We ran ωB97M-V//ωB97X-D3(BJ) on the gas-phase dissociation AsCl2(OEt)⁺ → AsCl(OEt)⁺ + Cl (remark: not checked against measurements; the ion is at best metastable) and found that its energy change on dissociation at 0 K is 1.14 eV.

When the gas-phase dissociation MnMe(CO)2⁺ → MnMe(CO) + CO⁺ is calculated with ωB97M-V//ωB97X-D3(BJ) (remark: not checked against measurements; a structure keeps a stray imaginary mode), the energy change on dissociation at 0 K is 8.36 eV.

We ran ωB97M-V//ωB97X-D3(BJ) on the unimolecular decomposition GeOBr⁻ → O⁻ + GeBr in vacuum (remark: not checked against measurements) and found that its energy change on dissociation at 0 K is 6.07 eV.

We ran ωB97M-V//ωB97X-D3(BJ) on the gas-phase dissociation W(vinyl)F5⁻ → WF5 + C2H3⁻ (remark: not checked against measurements) and found that its energy change on dissociation at 0 K is 4.70 eV.

When gas-phase elimination of atomic hydrogen from PH3⁺ yielding PH2⁺ is calculated with ωB97M-V//ωB97X-D3(BJ) (remark: not checked against measurements), the energy change on dissociation at 0 K is 3.34 eV.

When the unimolecular decomposition IrFCl3⁻ → Cl⁻ + IrFCl2 in vacuum is calculated with ωB97M-V//ωB97X-D3(BJ) (remark: not checked against measurements), the energy change on dissociation at 0 K is 3.37 eV.

We ran ωB97M-V//ωB97X-D3(BJ) on the gas-phase dissociation AgMe⁻ → Ag⁻ + CH3 (remark: not checked against measurements) and found that its energy change on dissociation at 0 K is 1.22 eV.

We ran ωB97M-V//ωB97X-D3(BJ) on the gas-phase dissociation AlCl2(hfac)⁺ → AlCl(hfac) + Cl⁺ (hfac: hexafluoroacetylacetonato) (remark: not checked against measurements) and found that its energy change on dissociation at 0 K is 7.09 eV.

When the gas-phase dissociation WI5⁺ → WI4 + I⁺ is calculated with ωB97M-V//ωB97X-D3(BJ) (remark: not checked against measurements; includes a large, rough spin-orbit shift; unsure, as CCSD(T) disagrees; a ground state's spin is unsure; the ion may have a lower form), the energy change on dissociation at 0 K is 3.05 eV.

When the unimolecular gas-phase decomposition of the rearranged MnH2 monocation to MnH⁺ + H is calculated with ωB97M-V//ωB97X-D3(BJ) (remark: not checked against measurements; unsure, as CCSD(T) disagrees), the energy change on dissociation at 0 K is 1.80 eV.

We ran ωB97M-V//ωB97X-D3(BJ) on removal of one neutral oxygen atom from gaseous MnOF2⁻ to leave MnF2⁻ (remark: not checked against measurements; unsure, as CCSD(T) disagrees) and found that its energy change on dissociation at 0 K is 4.30 eV.

We ran ωB97M-V//ωB97X-D3(BJ) on the gas-phase dissociation SnCl3(NHtBu)⁺ → SnCl3⁺ + NHtBu (remark: not checked against measurements; the ion is at best metastable) and found that its energy change on dissociation at 0 K is 2.94 eV.

When the gas-phase dissociation InMe(hfac)⁺ → InMe⁺ + hfac (hfac: hexafluoroacetylacetonato) is calculated with ωB97M-V//ωB97X-D3(BJ) (remark: not checked against measurements), the energy change on dissociation at 0 K is 3.45 eV.

We ran ωB97M-V//ωB97X-D3(BJ) on the gas-phase dissociation SeH(tBu)⁺ → Se(tBu) + H⁺ (remark: not checked against measurements) and found that its energy change on dissociation at 0 K is 8.16 eV.

When the reaction HfCl(OH)⁺(g) → HfCl⁺(g) + OH(g) is calculated with ωB97M-V//ωB97X-D3(BJ) (remark: not checked against measurements; spin-contaminated), the energy change on dissociation at 0 K is 5.57 eV.

When the formation of F⁺ and CrOF3 by cleavage of the rearranged molecular ion CrOF4⁺ in the gas phase is calculated with ωB97M-V//ωB97X-D3(BJ) (remark: not checked against measurements; the double hybrid and the other functionals disagree; spin-contaminated), the energy change on dissociation at 0 K is 6.52 eV.